With DFT (r2SCAN), we obtain for In-site Er in InAlP$_{2}$ (P$\bar{4}$m2) a d_min(Er–P), q = 0 of 2.65 Å and an erbium displacement from the lattice site in the 0 charge state of 0.02 Å.